## tetragonal UNi2P2(100) surface (I4/mmm, No. 139), 5.6-Å-thick slab
LDA results
DOS within ~0.2 eV of EF: 1.564 states/eV per atom
highest spin moment of any atom: 1.881 μB

## TiCo5Al4 (P4/mmm), (101) surface, 8.4 Å film
GGA-PBEsol results
DOS within ~0.2 eV of EF: 0.709 states/eV per atom
near-EF spin polarization: -0.63 %
highest spin moment of any atom: 1.245 μB

## PdAg2 (I4/mmm), (001) surface, 11.8 Å film
HSE06 results
DOS within ~0.2 eV of EF: 0.280 states/eV per atom

## hexagonal Ta4AuSiC2(11-20) surface (P-6m2, No. 187), 4.8-Å-thick slab
r2SCAN+D3(BJ) results
DOS within ~0.2 eV of EF: 0.377 states/eV per atom

## tetragonal Ru5Ir4(100) surface (I4/mmm, No. 139), 16.1-Å-thick slab
HSE06 results
DOS within ~0.2 eV of EF: 0.841 states/eV per atom

## Y3InS (Cmcm), (100) surface, 7.8 Å film
HSE06 results
DOS within ~0.2 eV of EF: 0.585 states/eV per atom

## Pd4Ag (Immm), (001) surface, 20.8 Å film
HSE06 results
DOS within ~0.2 eV of EF: 0.937 states/eV per atom

## L12 Ni3Fe (Pm-3m, No. 221)
HSE06 results
DOS within ~0.2 eV of EF: 0.230 states/eV per atom
near-EF spin polarization: 3.09 %
highest spin moment of any atom: 3.524 μB
experimental value: ordered moment = 2.97 μB (Cu3Au type (L1_2), for Fe, 298 K, neutron diffraction and magnetization)

## MnGaSn, (001)-cut slab, roughly 12 angstroms thick
GGA-PBEsol results
DOS within ~0.2 eV of EF: 0.731 states/eV per atom
near-EF spin polarization: 26.49 %
highest spin moment of any atom: 2.408 μB

## monoclinic RbO2F2(100) surface (C2/m, No. 12), 13.3-Å-thick slab
LDA results
DOS within ~0.2 eV of EF: 0.245 states/eV per atom

## SrRh2As2 (P21/c), (001) surface, 16.7 Å film
HSE06 results
DOS within ~0.2 eV of EF: 0.271 states/eV per atom

## orthorhombic PtPd2Cu(010) surface (Cmcm, No. 63), 7.7-Å-thick slab
r²SCAN results
remark: doubtful
DOS within ~0.2 eV of EF: 1.335 states/eV per atom

## monoclinic CrIrNi (P21/m, No. 11)
HSE06 results
DOS within ~0.2 eV of EF: 0.552 states/eV per atom

## tetragonal ScNiC2(100) surface (P4/nmm, No. 129), 8.3-Å-thick slab
GGA-PBEsol results
DOS within ~0.2 eV of EF: 0.494 states/eV per atom

## tetragonal ordered Hf0.4Zr0.4Ti0.2N(110) surface (I4mm, No. 107), 4.5-Å-thick slab
r²SCAN results
DOS within ~0.2 eV of EF: 0.467 states/eV per atom

## Ti4SiBi2 (I4/mcm), (101) surface, 11.1 Å film
r²SCAN results
DOS within ~0.2 eV of EF: 0.938 states/eV per atom

## monoclinic Pd5Se2(001) surface (C2/c, No. 15), 13.6-Å-thick slab
GGA-PBEsol results
DOS within ~0.2 eV of EF: 0.630 states/eV per atom

## rhombohedral Nb2Mo3(11-20) surface (R-3m, No. 166), 9.0-Å-thick slab
GGA-PBEsol results
DOS within ~0.2 eV of EF: 0.772 states/eV per atom

## tetragonal Cu3InSe4(100) surface (I-42m, No. 121), 8.4-Å-thick slab
GGA-PBEsol results
DOS within ~0.2 eV of EF: 0.588 states/eV per atom

## orthorhombic Ag3Cu7 (Pmmm, No. 47)
GGA-PBEsol results
DOS within ~0.2 eV of EF: 0.304 states/eV per atom

## ZrIrCoZn (F-43m), (110) surface, 10.8 Å film
GGA-PBEsol results
DOS within ~0.2 eV of EF: 0.650 states/eV per atom

## BaMgAu, (101)-cut slab, film thickness ~12 Å, plane indexed on the ordered lattice, Si replacing the outermost Au atoms
GGA-PBEsol results
DOS within ~0.2 eV of EF: 0.685 states/eV per atom

## tetragonal MgLa2(110) surface (P4/mmm, No. 123), 5.3-Å-thick slab
GGA-PBEsol results
DOS within ~0.2 eV of EF: 1.715 states/eV per atom

## orthorhombic Ag7Al3 (Pmm2, No. 25)
HSE06 results
remark: doubtful
DOS within ~0.2 eV of EF: 0.237 states/eV per atom